First-principles data

## CdSiSeTe2, 2D form
WC results
remark: doubtful
N(E) within ~0.2 eV of E_F: 0.371 states/eV per atom

## alpha-Mg, -2.4% biaxial (11-20) strain at constant perpendicular cell length
PBEsol results
remark: doubtful
N(E) within ~0.2 eV of E_F: 0.369 states/eV per atom

## MnZnAsF (P3m1, No. 156), external pressure of 6 GPa
PBE results
N(E) within ~0.2 eV of E_F: 0.302 states/eV per atom
average band velocity magnitude at E_F: 3.860 10⁵ m/s
near-E_F spin polarization: -24.69 %
highest spin moment of any atom: 3.941 Bohr magnetons

## TaN (P63/mmc, No. 194), under biaxial strain of -1.5% in the (0001) plane
AM05 results
N(E) within ~0.2 eV of E_F: 0.219 states/eV per atom
average band velocity magnitude at E_F: 5.317 10⁵ m/s
elastic strain energy: 11.98 meV atom⁻¹
average in-plane stress (tensile positive): -12.65 GPa

## Sn2C3 (R3m, No. 160)
LDA results
N(E) within ~0.2 eV of E_F: 0.147 states/eV per atom

## ordered Hf0.6Ti0.4N (R-3m, No. 166), under biaxial strain of -1.6% in the (0001) plane
RPBE results
N(E) within ~0.2 eV of E_F: 0.390 states/eV per atom

## Cu2TlTe2 (I4/mmm, No. 139), under biaxial strain of +1% in the (001) plane
PBE results
N(E) within ~0.2 eV of E_F: 0.363 states/eV per atom
elastic strain energy: 0.778 meV atom⁻¹
average in-plane stress (tensile positive): 0.524 GPa

## PdPtAl4 (R-3m, No. 166), external pressure of 7.5 GPa
SCAN results
N(E) within ~0.2 eV of E_F: 0.371 states/eV per atom

## TiVCN (P4/mmm, No. 123), keeping the TiNbCN lattice
AM05 results
N(E) within ~0.2 eV of E_F: 0.608 states/eV per atom
average band velocity magnitude at E_F: 4.268 10⁵ m/s

## ZrTiS2Se2, sheet, +2% uniaxial strain along a shortest lattice vector
PBEsol results
remark: doubtful
N(E) within ~0.2 eV of E_F: 0.104 states/eV per atom

## ZrNb3Si4 (Pm, No. 6)
PBE results
N(E) within ~0.2 eV of E_F: 0.563 states/eV per atom

## Mn3FeGe4 (R3), at 4 GPa
PBE results
N(E) within ~0.2 eV of E_F: 0.530 states/eV per atom
near-E_F spin polarization: -50.10 %
highest spin moment of any atom: 2.005 Bohr magnetons

## NbSSe, 2D form, isotropic in-plane strain of +1%
GFN1-xTB (tight binding) results
N(E) within ~0.2 eV of E_F: 1.554 states/eV per atom
elastic strain energy: 1.504 meV atom⁻¹
average in-plane stress (tensile positive): 0.693 N/m

## CaHfPt2 (Amm2, No. 38), keeping the BaHfPt2 lattice
PBE results
N(E) within ~0.2 eV of E_F: 0.549 states/eV per atom
average band velocity magnitude at E_F: 4.908 10⁵ m/s

## EuTe (Fm-3m), -2% uniaxial strain along [111]
PBE results
remark: doubtful
N(E) within ~0.2 eV of E_F: 0.599 states/eV per atom
near-E_F spin polarization: 83.27 %

## FeNiTe2 (P-3m1), -2.4% biaxial strain in the (11-20) plane
PBEsol results
N(E) within ~0.2 eV of E_F: 0.914 states/eV per atom
average band velocity magnitude at E_F: 3.147 10⁵ m/s
elastic strain energy: 13.86 meV atom⁻¹
average in-plane stress (tensile positive): -5.526 GPa

## AuAgSn3 (C2), +2.4% shear strain between [001] and [010]
PBE+D3(BJ) results
N(E) within ~0.2 eV of E_F: 0.372 states/eV per atom

## Bi2LuAlO6 (P4/mmm, No. 123), keeping the Bi2ScAlO6 lattice
PBE results
N(E) within ~0.2 eV of E_F: 0.156 states/eV per atom

## LaInGa (P-6m2, No. 187), under biaxial strain of +0.75% in the (10-10) plane
PBEsol results
N(E) within ~0.2 eV of E_F: 0.551 states/eV per atom
average band velocity magnitude at E_F: 4.990 10⁵ m/s
elastic strain energy: 0.978 meV atom⁻¹
average in-plane stress (tensile positive): 0.928 GPa

## Li2PbNAs (P4/mmm, No. 123)
RPBE results
N(E) within ~0.2 eV of E_F: 0.654 states/eV per atom
Voigt–Reuss–Hill shear modulus: 25.87 GPa
VRH Young's modulus: 66.79 GPa
elastic modulus C11: 98.82 GPa
elastic modulus C12: 39.44 GPa
elastic modulus C13: 24.95 GPa

## In2SbBi (P4mm, No. 99), under uniaxial strain of +0.75% in the [100] direction
LDA results
N(E) within ~0.2 eV of E_F: 0.280 states/eV per atom
average band velocity magnitude at E_F: 6.482 10⁵ m/s

## CsCl-type RuSi (Pm-3m, No. 221)
vdW-DF-C09 results
N(E) within ~0.2 eV of E_F: 0.120 states/eV per atom

## ZrMoC2 (R-3m, No. 166), external pressure of 9 GPa
PBEsol+SOC results
N(E) within ~0.2 eV of E_F: 0.320 states/eV per atom
average band velocity magnitude at E_F: 5.010 10⁵ m/s

## Mo6IrAu (Pm-3, No. 200), under biaxial strain of +1% in the (110) plane
r2SCAN results
N(E) within ~0.2 eV of E_F: 1.030 states/eV per atom